Computed values

Calculations on vapor-phase Mg(NH$_{2}$) splitting into one magnesium atom and NH$_{2}$ with CCSD(T)//ωB97X-D3(BJ) (remark: not checked against measurements) yield a bond dissociation energy (BDE) at 0 K of 1.93 eV.

Calculations on the gas-phase dissociation PtMe2(cod) → PtMe2 + cod (cod: 1,5-cyclooctadiene) with r²SCAN-D4//ωB97X-D3(BJ) (remark: not checked against measurements) yield a bond dissociation energy (BDE) at 0 K of 2.63 eV.

With CCSD(T)//ωB97X-D3(BJ), we obtain for the gas-phase dissociation EtCOMe → CH3C(O)CH2 + CH3 (parent molecule: 2-butanone) (remark: not checked against measurements) a bond dissociation energy (BDE) at 0 K of 3.58 eV.

With CCSD(T)//ωB97X-D3(BJ), we obtain for the unimolecular gas-phase decomposition of RuCl₂(OH) to RuCl₂ + OH (remark: not checked against measurements; a ground state's spin is unsure) a bond dissociation energy (BDE) at 0 K of 2.45 eV.

With CCSD(T)//ωB97X-D3(BJ), we obtain for the removal of one fluorine atom from an isolated RuF₂(NH₂) molecule to leave RuF(NH₂) (remark: not checked against measurements; a ground state's spin is unsure) a bond dissociation energy (BDE) at 0 K of 3.89 eV.

Calculations on the gas-phase dissociation Zr(OMe) → Zr + OCH3 with CCSD(T)//ωB97X-D3(BJ) (remark: not checked against measurements; an atom's spin-orbit lowering may be too small) yield a bond dissociation energy (BDE) at 0 K of 4.94 eV.

With PBE0-D3(BJ)//ωB97X-D3(BJ), we obtain for the gas-phase dissociation HiPr-amd → CH3CHNC(CH3)NHCH(CH3)2 + CH3 (parent molecule: N,N'-diisopropylacetamidine) (remark: not checked against measurements) a bond dissociation energy (BDE) at 0 K of 2.99 eV.

Calculations on the gas-phase dissociation InH3 → InH2 + H with B2GP-PLYP-D3(BJ)//ωB97X-D3(BJ) (remark: not checked against measurements) yield a bond dissociation energy (BDE) at 0 K of 2.95 eV.